DFT results

Q: What does r²SCAN+U+rVV10 shifted to the HSE06 gap give for C5H12MnN2O9 (P-1, No. 2)?
A: The refractive index at long wavelengths is 1.62, the electronic permittivity is 2.63, the refractive index at 589 nm is 1.65, the birefringence at long wavelengths is 0.253, the birefringence at 589 nm is 0.279 and the Abbe number is 33.

Task: estimate the r²SCAN+U+rVV10 result for VO(SO4)·5H2O (Pmn2_1, No. 31).
Answer: electrons per atom (filled shells, V 3d) 3.0, band centre from the valence band top (filled shells, V 3d) -2.64 eV, electrons per atom (filled shells, H 1s) 0.4, band centre from the valence band top (filled shells, H 1s) -8.01 eV, electrons per atom (filled shells, S 3p) 1.2 and band centre from the valence band top (filled shells, S 3p) -6.80 eV

Q: What does DFT (r2SCAN) give for the Y-Cu-Ag compound Y3CuAg (Cmcm, No. 63)?
A: The formation energy is -0.19 eV per atom.

Q: What does r²SCAN shifted to the HSE06 gap give for Ba2Ag2TeSeF2 (P4mm, No. 99)?
A: The computed onset above band gap is 0.05 eV, the onset of direct absorption at 10 per μm is 3.33 eV, the direct absorption at 589 nm is 0.00 per μm and the efficiency of an ideal solar cell 0.5 μm thick by direct absorption is 15.7 %.

Task: estimate the DFT (r2SCAN) result for PdSnS (P213).
Answer: gap slope with pressure 5.3 meV/GPa, computed gap slope with log volume -0.55 eV, computed least direct gap slope with log volume -0.71 eV and hydrostatic bulk modulus 103 GPa

Q: What does DFT (r2SCAN) give for BaGaAl (P4/nmm)?
A: The states at the Fermi level per eV per atom of its element (Ba 5d) is 0.16, the states at the Fermi level per eV per atom of its element (Ga 4s) is 0.007, the states at the Fermi level per eV per atom of its element (Ga 4p) is 0.15 and the states at the Fermi level per eV per atom of its element (Al 3p) is 0.098.

Task: estimate the r²SCAN+U result for lead iron protactinium oxide (PbFe2PaO8) (I-4m2, No. 119).
Answer: plasma frequency 2.05 eV, rms Fermi velocity 2.37 ×10⁵ m/s, resistivity times mean free path 30.9 ×10⁻¹⁶ Ω m², lowest plasma frequency 0.95 eV, highest plasma frequency 2.42 eV and resistivity times mean free path along best axis 22.9 ×10⁻¹⁶ Ω m²

Q: What does DFT (r2SCAN) give for the Cr-Rh-Pt compound CrRhPt (I4mm, No. 107)?
A: The largest spin moment within a sphere is 2.61 μB.

Q: What does r²SCAN+rVV10 shifted to the HSE06 gap give for CsK2AgCl4 (Cmcm)?
A: The onset of direct absorption at 1 per μm is 4.85 eV, the computed onset above band gap is 0.04 eV, the onset of direct absorption at 10 per μm is 5.51 eV, the direct absorption at 589 nm is 0.00 per μm and the efficiency of an ideal solar cell 0.5 μm thick by direct absorption is 0.0 %.

Task: estimate the DFT (r2SCAN) result for the Zr-Nb-Ru compound Zr2NbRu (P4/mmm, No. 123).
Answer: interband ε2 (0.5 eV) 98, interband ε2 (0.75 eV) 51, interband ε2 (1 eV) 40, interband ε2 (1.25 eV) 27, interband ε2 (1.5 eV) 25 and interband ε2 (2 eV) 18

Q: What does r²SCAN+U give for TmCrO4 (I4122)?
A: The other spins edge below the valence band top is 2.07 eV and the other spins edge above the conduction band bottom is 0.66 eV.

Task: estimate the r²SCAN+U result for K3Co2Cl2F5 (Imm2).
Answer: volume 16.8 Å³ per atom

Task: estimate the hybrid DFT (HSE06) result for Ni2AlO4 (Imma).
Answer: computed least direct gap 0.48 eV

Q: What does DFT (r2SCAN) give for the Fe-Pd-Au compound FePdAu2 (P4/mmm, No. 123)?
A: The mean Bader basin volume (Fe) is 10.9 Å³, the mean Bader basin volume (Pd) is 15.3 Å³ and the mean Bader basin volume (Au) is 18.1 Å³.

Q: What does DFT (r2SCAN) give for BaSr2(PO4)2 (R-3m, No. 166)?
A: The hole mass (in the ab plane) is 6.2 m_e and the hole mass (along c) is 2.9 m_e.

Task: estimate the r²SCAN+U+rVV10 result for cesium calcium cobalt chloride (Cs2CaCoCl6) (Fm-3m, No. 225).
Answer: nearest neighbours (Co–Cl) 2.46 Å, nearest neighbours (Ca–Cl) 2.70 Å and nearest neighbours (Cs–Cl) 3.65 Å

Task: estimate the r²SCAN+rVV10 result for Ba2CaAs2 (P21/c).
Answer: volume 35.2 Å³ per atom

Q: What does DFT (r2SCAN) give for holmium cobalt boride (HoCo4B4) (P4_2/nmc, No. 137)?
A: The field gradient Vzz (Co) is -1.92 ×10²¹ V/m², the field gradient's asymmetry (Co) is 0.37, the quadrupole coupling size (Co) is 19.5 MHz, the highest NQR line (Co) is 4.13 MHz, the field gradient Vzz (B) is -0.54 ×10²¹ V/m² and the field gradient's asymmetry (B) is 0.44.

Q: What does DFT (r2SCAN) give for lanthanum platinum gold antimonide (La2Pt3AuSb4) (P-4m2, No. 115)?
A: The reflectance (450 nm) is 51 %, the reflectance (550 nm) is 53 %, the reflectance (633 nm) is 51 % and the reflectance (650 nm) is 50 %.

Task: estimate the DFT (r2SCAN) result for hafnium titanium nitride (Hf3TiN) (Pm-3m, No. 221).
Answer: states at the Fermi level per eV per atom of its element (Hf 5d) 0.37, states at the Fermi level per eV per atom of its element (Ti 3d) 0.98 and states at the Fermi level per eV per atom of its element (N 2p) 0.026

Q: What does DFT (r2SCAN) give for platinum titanium selenide (PtTi3Se6) (R-3, No. 148)?
A: The states at the Fermi level is 0.34 per eV per atom.

Task: estimate the DFT (r2SCAN) result for Ba3Ru4Ga4 (I-43m).
Answer: permittivity at 633 nm (ε1) -3.3 and permittivity at 633 nm (ε2) 12

Q: What does DFT (r2SCAN) give for AgSn(SO4)2 (R-3)?
A: The Neel temperature is 5.7 K, the mean field temperature is 7.7 K, the Curie Weiss temperature is -7.4 K, the magnon bandwidth is 4.0 meV, the fastest magnon speed is 4.3 km/s and the slowest magnon speed is 1.3 km/s.

Q: What does DFT (r2SCAN) give for L21 Fe2TiGa?
A: The absorption of a small sphere in water (400 to 700 nm) is 13 μm²/μm³ and the absorption of a small sphere in water (700 to 1350 nm) is 5.0 μm²/μm³.